Simulation summary

- Al4As3Sb in #38, P substitutional on Sb, 1 in every 4 substituted: SCAN+rVV10 calculated maximum bandgap in the neighbourhood of the Fermi energy 1.218 eV, calculated gap between the highest occupied and lowest unoccupied levels 1.218 eV
- Sr3SSe2 in P-3m1, (11-20) surface, 10.8 Å film: vdW-DF3-opt1 (remark: doubtful: it includes the strain energy of another functional's geometry) γ_surf 0.9 J/m^2